Simulation summary

HSE06 hybrid DFT gives Mn on Ga's site next to S on N's site in wurtzite GaN (P63mc) (charge 0, spin 5/2, about Cs symmetry, nucleus: Ga with 4 N at 1.91 to 1.96 Å, 3.02 Å from the atom with the most spin, mean of 2 alike) (remark: the isotropic part lacks core polarization) an isotropic hf interaction constant a of ⁶⁹Ga of 6.42 MHz and a dipolar hyperfine coupling T(⁶⁹Ga) (A∥ = A_iso + 2T) of 0.61 MHz.
r2SCAN meta-GGA predicts that a Ga atom (neighbours O at 1.84, 1.89 and 1.90 Å; H at 1.62 Å; nearest metal Ga at 3.01 Å; 1.62 Å from the defect) at an O vacancy holding two H (charge +2; as one H on metal and a hydroxyl; the missing O was bonded to 1 In, 2 Ga and 1 Zn; nearest metals Ga at 1.8 Å, Ga at 2.3 Å, In at 2.4 Å, Zn at 2.8 Å and Ga at 3.4 Å) in amorphous In-Ga-Zn oxide (In:Ga:Zn = 2:3:1) (remark: not checked against measurements; a learned potential made the glass; without the cell's charged background, about 0.2 eV higher per unit of positive charge; with the core hole its sign may differ) has an initial-state chemical shift of the Ga 1s binding energy from its mean in the defect-free film of 0.14 eV and a Ga 1s binding energy shift without final-state effects, relative to the same atom in the absence of the defect of 0.23 eV.